At the PET-OMat-S (machine-learned potential) level, monoclinic MnNi2 [C2/m] shows a V/N of 11.6 Å³ per atom.